First-principles data

Crystal & Symmetry & System & Method & Remark & Result & experiment \\
\hline
cadmium selenide (CdSe) & R3m, rhombohedral & - & DFT-PBEsol & - & Debye characteristic temperature from elastic data 180.2 K & CdSe (P63mc): Debye temperature 180 K \\
Pd3Ni4 & Immm, orthorhombic & - & MVS & - & D(E) averaged from about 0.2 eV below to about 0.2 eV above E_F 1.542 states/eV per atom; degree of spin polarisation around E_F -85.66 %; highest spin magnetic moment among all atomic sites 0.868 Bohr magnetons & - \\
Na2MgHgF6 & R3, rhombohedral & R3 order with 46% unlike pairs & rMS-RPBEl & doubtful: it includes the strain energy of another functional's geometry & energy per atom referenced to the R3-ordered phase with 100% unlike pairs 9.862 meV/atom & - \\
Li8SF6 & R-3, rhombohedral & - & DFT-HSE06 & - & calculated bandgap energy 6.43 eV & - \\
TaCoIrAl5 & Pmm2, orthorhombic & - & MACE-MPA-0 (machine-learned potential) & - & B_0 162 GPa & - \\
Mg3Sn5 & Pmmm & on the lattice of In3Sn5 & r²SCAN+rVV10 & - & calculated bandgap energy 0.00 eV & - \\
YGeTaO6 & P42nm & - & revPBE0 & - & calculated minimum direct energy gap 5.111 eV & - \\
ThSeF2 & Pmmn, orthorhombic & - & SCAN & - & effective mass of electrons 2.90 mₑ & - \\
TiFePtNi & P4mm, tetragonal & - & MACE-MPA-0 (machine-learned potential) & without LO-TO splitting & top zone-centre optical mode 240 1/cm & - \\
Sc2Co3Al & P63/mmc & - & PBEsol+DMFT & - & long-time d-shell moment in the paramagnet (maximum over sites) 0.264 Bohr magnetons; maximum equal-time d-shell moment 1.438 Bohr magnetons; mass enhancement factor 1.442 & - \\
B2 strontium sulfide & - & at 1.5 GPa & rSCAN & - & hole conductivity effective mass (directional harmonic mean) 0.437 mₑ & - \\
CsCaP & P4/nmm, tetragonal & - & DFT-HSE06 & - & B_0 23 GPa & - \\